Calculated properties

1. TlAgI2 in I4/mcm: HSE06 calculated direct gap Eg,dir 2.238 eV